| compound | symmetry | theory | density of states N(E) averaged over approximately EF ± 0.4 eV [states/eV per atom] |
|---|---|---|---|
| Ru2Al3 | I4/mmm | mBEEF | 0.279 |